Ba5MgZn4 (P4/mmm, No. 123) / r²SCAN / Drude plasma frequency: 4.03 eV / √⟨v_F²⟩: 5.55 ×10⁵ m/s / ρ·λ: 17.5 ×10⁻¹⁶ Ω m² / minimum unscreened plasma frequency: 3.69 eV / highest plasma frequency ω_p in any direction: 4.19 eV / product of resistivity and electron mean free path along the most favourable axis: 15.8 ×10⁻¹⁶ Ω m²
Ca2NiRhSi2 (P-4m2, No. 115) / r²SCAN / lightness (L*): 76 / a*: -4 / color parameter b*: 11 / chroma C*: 12
C10H4Cl4N2O2 (C2/c, No. 15) / r2SCAN with spin–orbit coupling / r2SCAN band gap with spin-orbit coupling: 2.88 eV
Sr3Ga2Ge2 (Immm, No. 71) / r²SCAN / C11: 114 GPa / C12: 16.1 GPa / C13: 20.1 GPa / C22: 84.7 GPa / C23: 22.4 GPa / C33: 92.7 GPa
LiPbPuBr6 (P-31c) / r2SCAN+rVV10 / m_e* (DOS): 10 m0 / electron effective density of states (Nc) at room temperature: 7.9e+20 per cm³ / gap to the next-higher conduction band in the same spin channel: 0.00 eV / ΔE from CBM to opposite-spin CBM: 1.55 eV / hole DOS mass m_dh: 23 m0 / VB effective density of states at room temperature: 2.8e+21 per cm³
Nb3AsSe3 (P63/m, No. 176) / r²SCAN / reflectivity (450 nm): 39 % / reflectivity (550 nm): 40 % / reflectivity (633 nm): 43 % / reflectivity (650 nm): 45 %
NaLiGa2Si4O12 (C2, No. 5) / r²SCAN / electron effective mass m*: 0.45 m0
SrSc4Si5O17 (P21/m, No. 11) / r2SCAN shifted to the HSE06 gap / refractive index n (λ → ∞): 1.74 / optical dielectric constant: 3.02 / n at 589 nm: 1.76 / static electronic birefringence: 0.031 / birefringence at a wavelength of 589 nm: 0.033 / Abbe value: 58
NbNi3Si2 (C2/m, No. 12) / r²SCAN / imaginary part of the dielectric constant due to interband transitions at 0.5 eV: 67 / imaginary part of the dielectric constant due to interband transitions at 0.75 eV: 43 / imaginary part of the dielectric constant due to interband transitions at 1 eV: 33 / imaginary part of the dielectric constant due to interband transitions at 1.25 eV: 26 / imaginary part of the dielectric constant due to interband transitions at 1.5 eV: 23 / imaginary part of the dielectric constant due to interband transitions at 2 eV: 20
SrPdGa2 (R-3m) / r²SCAN / zz component of the Sr electric-field-gradient tensor in its principal axis system: -1.93 ×10²¹ V/m² / Sr quadrupolar asymmetry parameter η_Q: 0.00 / magnitude of C_Q(Sr): 14.2 MHz / highest pure quadrupole resonance frequency of strontium: 2.37 MHz / zz component of the Pd electric-field-gradient tensor in its principal axis system: 5.04 ×10²¹ V/m² / Pd quadrupolar asymmetry parameter η_Q: 0.00
Cs3TlO2 (Pmmn) / r2SCAN+rVV10 / ΔE_f: -1.19 eV/atom
SrLa2SnO6 (R-3, No. 148) / r²SCAN / VB1–VB2 splitting: 0.32 eV